DFT (r2SCAN) run on Li4Mg2AlSi (P-4m2) finished: spin polarisation of the current, negative for the minority spin = 0.0 %
DFT (r2SCAN) run on SrCu2P2 (I4/mmm) finished: spin polarisation of the current, negative for the minority spin = 0.0 %, lowest plasma frequency of any direction = 2.46 eV, highest plasma frequency of any direction = 2.51 eV, resistivity times mean free path = 37.8 10⁻¹⁶ Ω m², resistivity times mean free path, along the best axis = 34.7 10⁻¹⁶ Ω m², resistivity times mean free path, along the worst axis = 39.6 10⁻¹⁶ Ω m²
r²SCAN+D4 run on BiTa2Se4 (R-3m) finished: spin polarisation of the current, negative for the minority spin = 0.0 %, root-mean-square Fermi velocity = 5.02 10⁵ m/s, lowest plasma frequency of any direction = 2.54 eV, highest plasma frequency of any direction = 3.92 eV, resistivity times mean free path = 21.7 10⁻¹⁶ Ω m², resistivity times mean free path, along the best axis = 16.8 10⁻¹⁶ Ω m²
DFT (r2SCAN) run on La4Pt2Au (I-42d) finished: spin polarisation of the current, negative for the minority spin = 0.0 %, lowest plasma frequency of any direction = 1.57 eV, highest plasma frequency of any direction = 1.75 eV, resistivity times mean free path = 29.9 10⁻¹⁶ Ω m², resistivity times mean free path, along the best axis = 29.0 10⁻¹⁶ Ω m², resistivity times mean free path, along the worst axis = 32.1 10⁻¹⁶ Ω m²